compound; case; method; remark; result
a-SiO2 (4.1 OH/nm²); "etch step (*O)SiF3 + PF3(g) → *OPF2 + SiF4(g) (PF3 breaking the last Si-O back bond; once the site has reacted with 2 HF), at the Si that starts bonded to F at 1.56, F at 1.57, F at 1.57 and O at 1.60 Å, whose 1.60 Å bond breaks, 1.45 nm² cell"; transition-state theory on HSE06-D3(BJ)//r2SCAN+rVV10 with a CCSD(T) cluster correction; "r2SCAN+rVV10 missed its lab check on barriers; a higher saddle may lie on the way; one patch of a glass that a learned potential made; one site of one small amorphous model; the surface is metastable, as it has a lower form"; "log10 of the rate of crossing the barrier in s⁻¹ (from the gas at 1 Torr, per free site, 25 °C) -28.5; log10 of the rate of crossing the barrier in s⁻¹ (from the gas at 1 Torr, per free site, 250 °C) -16.0; log10 of the rate of crossing the barrier in s⁻¹ (from the gas at 1 Torr, per free site, 600 °C) -9.2; log10 of the rate constant of crossing the barrier in s⁻¹ (from the adsorbed state, 25 °C) -21.8; log10 of the rate constant of crossing the barrier in s⁻¹ (from the adsorbed state, 250 °C) -7.5; log10 of the rate constant of crossing the barrier in s⁻¹ (from the adsorbed state, 600 °C) 0.1"
Si(001)-(2×1):Cl at an in-plane strain of +3.0%; reaction H(g) + Cl* → HCl(g) (abstraction by a radical) at a surface Si atom, 2.51 nm² cell; transition-state theory on RPBE//r2SCAN+rVV10; r2SCAN+rVV10 missed its lab check on barriers; "log10 of the rate of crossing the barrier in s⁻¹ (from the gas at 1 Torr, per free site, 400 °C) 4.1; log10 of the rate of crossing the barrier in s⁻¹ (from the gas at 1 Torr, per free site, 600 °C) 4.5; log10 of the rate of crossing the barrier in s⁻¹ (from the gas at 1 Torr, per free site, 800 °C) 4.8; log10 of the rate of crossing the barrier in s⁻¹ (from the gas at 1 Torr, per free site, 1000 °C) 5.1"